DFT results

Calculations on the reaction O-H* + Hf(OtBu)4 → O-Hf(OtBu)3* + tBuOH (Hf(OtBu)4 = tetrakis(tert-butoxo)hafnium) at a full inhibitor layer of butylphosphonic acid (bound by BuPO3H2 + OH* → PC4H10O3* + H2O; 3.4 per nm²) on a-SiO2 with an OH site density of 4.1 sites/nm² (1.45 nm² slab cell, gas phase at 10 Pa) with transition-state theory on ωB97M-V//r²SCAN+rVV10 (remark: not checked against measurements; crowded by its periodic images; from a constrained structure, not a true saddle; one patch of a glass that a learned potential made; other bonds change too; the final products' energy is unknown; the slab has a lower form; with estimated vibrations) yield a log10 of the net rate per site in s⁻¹, ignoring competing reactions (150 °C) of -71.9, a log10 of the net rate per site in s⁻¹, ignoring competing reactions (250 °C) of -59.8 and a log10 of the net rate per site in s⁻¹, ignoring competing reactions (350 °C) of -51.5.

With transition-state theory on r²SCAN+rVV10, we obtain for the reaction [C4H7O2]* + Hf(NMe2)4 → NMe2* + [C4H7O2]Hf(NMe2)3 (Hf(NMe2)4 = tetrakis(dimethylamido)hafnium) at a full inhibitor layer of butanoic acid (bound by nPrCOOH + NH2* → C4H7O2* + NH3; 4.3 per nm²) on amorphous Si3N4 surface with 4.3 NH2 nm⁻² and 4.3 NH nm⁻² (1.16 nm² slab cell, gas phase at 10 Pa) (remark: not checked against measurements; from a constrained structure, not a true saddle; its edge-sharing tetrahedra may be unusually reactive; one patch of a glass that a learned potential made; the final products' energy is unknown; the slab has a lower form; with estimated vibrations) a log10 of the net rate per site in s⁻¹, ignoring competing reactions (150 °C) of -54.7, a log10 of the net rate per site in s⁻¹, ignoring competing reactions (250 °C) of -45.5 and a log10 of the net rate per site in s⁻¹, ignoring competing reactions (350 °C) of -39.3.

With transition-state theory on rev-vdW-DF2//r²SCAN+rVV10, we obtain for the reaction Ru(EtCp)(dmpd) → C14H19Ru* + H* (by C-H scission; Ru(EtCp)(dmpd) = (2,4-dimethylpentadienyl)(ethylcyclopentadienyl)ruthenium) at a full inhibitor layer of trimethoxy(propyl)silane (bound by Si(nPr)(OMe)3 → SiC6H15O3* + ½ H2; 1.9 per nm²), less one molecule per cell, on clean Ru(0001) (1.57 nm² slab cell, gas phase at 10 Pa) (remark: not checked against measurements; assumes that the H is carried off; with estimated vibrations) a log10 of the net rate per site in s⁻¹, ignoring competing reactions (150 °C) of 4.2, a log10 of the net rate per site in s⁻¹, ignoring competing reactions (250 °C) of 4.1 and a log10 of the net rate per site in s⁻¹, ignoring competing reactions (350 °C) of 4.1.